First-principles data

Formula; System; Theory; Remark; H-C distance at the transition state (a bond that the reaction forms) [Å]; Al-O distance at the transition state (a bond that the reaction forms) [Å]; O-H distance at the transition state (a bond that the reaction breaks) [Å]; Al-C distance at the transition state (a bond that the reaction breaks) [Å]; Lower bound on the transition state's imaginary frequency [cm-1]; Zero-point correction to the transition-state energy (relative to the separated reactants) [eV]
OH-terminated amorphous SiO₂ (4.1 OH nm⁻²); reaction O-H* + AlEt3 → O-AlEt2* + C2H6 (AlEt3 = triethylaluminium), 1.45 nm² surface unit cell; r2SCAN+rVV10; "one patch of a glass that a learned potential made; the slab has a lower form"; 1.54; 2.93; 1.13; 2.09; 464; -0.02